Simulation summary

Crystal; Symmetry; Theory; Volume [Å^3/atom]
TlAlK₂Te₄; #121; BEEF-vdW; 36.2